First-principles data

Formula  Symmetry  Case  Method  Remark  Surface energy [J/m^2]
IrGa₅Si₃O₁₅  P1̄  (102̄) surface  DFT (r2SCAN)  perhaps lowered by a distortion  1.13
NaKB₂Te₂O₁₀  C2  (201̄) surface  DFT (r2SCAN)  perhaps lowered by a distortion  0.21
ScPd₂LiTe₂  I4̄2d  (100) surface  r²SCAN+rVV10  -  0.92
Tl₂GeO₃  Cmc2₁  (100) surface  DFT (r2SCAN)  -  0.19